Computed values

Task: estimate the r2SCAN result for Sc5ZrNi4 in P4/mmm.
Answer: average volume per atom 17 Å^3/atom

Q: What does r2SCAN give for SrPdO3 in Cmcm?
A: The average volume per atom is 12 Å^3/atom.

Q: What does r2SCAN+rVV10 give for K3PdCl5 in P4/mbm?
A: The average volume per atom is 27 Å^3/atom.

Task: estimate the r2SCAN result for Ca2Rh3PtSn4 in P-4m2.
Answer: average volume per atom 21 Å^3/atom